DFT results

clean p(2×2)-reconstructed Si(100) surface with asymmetric dimers compared with amorphous Al2O3 bearing 7.2 OH groups per nm², initial uptake of methylsilane with no inhibitor, precursor at 10 Pa by transition-state theory on optB88-vdW//r²SCAN+rVV10 (no better than guessing on published processes) (remark: r2SCAN+rVV10 missed its lab check on sticking probabilities; first steps on ideal surfaces, not a film's selectivity; one patch of a glass that a learned potential made; the slab has a lower form; this approach missed its lab check on selectivity; uptake on Al2O3 may be too high; uptake on bare Si may be too low) → log10 of the uptake rate on bare Si over that on Al2O3 (400 °C) 4.9, log10 of the uptake rate on bare Si over that on Al2O3 (500 °C) 4.4